* orthorhombic Ru2NiAl3 (space group #47), uniaxial strain ∥ [100]: +1.5%: DFT (PBE) lattice parameter a 3.079 angstrom, lattice parameter b 4.131 angstrom, lattice parameter c 12.44 angstrom, density 7.176 g/cm³, average nearest-neighbor distance 2.546 angstrom, shortest bond length from Ru to its first coordination sphere 2.508 angstrom